Simulation summary

| Formula | Case | Method | Remark | Adatom binding energy E<sub>b</sub>, free-atom reference (positive = bound) [eV] |
|---|---|---|---|---|
| Al monomer on bare GaN(10-10) | non-reacted adsorption configuration | HSE06+D3(BJ)//r²SCAN+rVV10 | the same calculation in r2SCAN+rVV10 missed its lab check | 3.04 |
| isolated W atom adsorbed on the basal plane of single-layer 1T-HfS<sub>2</sub> | non-reacted adsorption configuration | HSE06+D3(BJ)//r²SCAN+rVV10 | the same calculation in r2SCAN+rVV10 missed its lab check | 4.48 |
| a single Ta adatom on graphene | unreacted with the surface | r²SCAN+rVV10 | this method missed its lab check | 1.75 |
| a single Mo adatom on bare Si0.5Ge0.5(100), with buckled dimers (p(2×2)) | unreacted with the surface | rev-vdW-DF2 | the same calculation in r2SCAN+rVV10 missed its lab check; may include a change of the surface itself; rests on an intact structure that is metastable against reacting with the surface | 4.48 |
| one Co adatom on F/Si(100)-(2×1) with F–Si–Si–F dimers | any adsorbate–surface reaction included | r²SCAN+rVV10 | this method missed its lab check; an atom lies within the surface; it reacts with the surface, and a lower structure may well be missing | 3.79 |
| Sn monomer on bare TiN(100) | non-reacted adsorption configuration | RPBE | the same calculation in r2SCAN+rVV10 missed its lab check | 2.10 |
| single Co adatom on α-cristobalite SiO2(101) with 4.9 F per nm² | non-reacted adsorption configuration | PBEsol | the same calculation in r2SCAN+rVV10 missed its lab check | 0.16 |
| lone Ni adatom on the Ru(0001)-(1×1)-H surface with H at the fcc sites | any adsorbate–surface reaction included | RPBE | the same calculation in r2SCAN+rVV10 missed its lab check; it reacts with the surface, and a lower structure may well be missing | 2.83 |
| single Cu adatom on bare rutile TiO2(110) | non-reacted adsorption configuration | rev-vdW-DF2 | the same calculation in r2SCAN+rVV10 missed its lab check; depends on the slab's thickness | 1.83 |
| a single Au adatom on bare β-Mo2N(001) | unreacted with the surface | RPBE | the same calculation in r2SCAN+rVV10 missed its lab check | 2.91 |
| single Ag atom adsorbed on Ta(110) | non-reacted adsorption configuration | r²SCAN+rVV10 | this method missed its lab check | 3.46 |
| isolated Sb adatom on single-layer WS<sub>2</sub> | non-reacted adsorption configuration | HSE06+D3(BJ)//r²SCAN+rVV10 | the same calculation in r2SCAN+rVV10 missed its lab check | 0.45 |